Calculated properties

| Crystal | Functional | Remark | d_min(Ge-Ge) [angstrom] |
|---|---|---|---|
| Σ15 (5-12)[11-2] symmetric tilt grain boundary in diamond-cubic Ge | r2SCAN | may depend on the cell's size | 2.37 |